## 4H-CSi, yttrium-for-carbon substitution, 4H lattice with 1·10²⁰ cm⁻³ Y_C(k) centers, off-site geometry, +2 charge state, 1 unpaired electron each, ignoring phonon scattering by electrons and holes, average over x, y and z
HSE06 (partly with r²SCAN force constants) + T-matrix and Boltzmann transport results
remark: the same calculation in r2SCAN missed its lab check on dopants that give free carriers; the defect's scattering is probably a little low; leaves out scattering by the defect's spin or reorientation; from a small supercell, whose images affect the defect strongly
κL (300 K, boundary MFP 20 nm): 20.2 W/(m K)
κL (300 K, boundary MFP 100 nm): 35.5 W/(m K)
κL (300 K, boundary MFP 1000 nm): 51.9 W/(m K)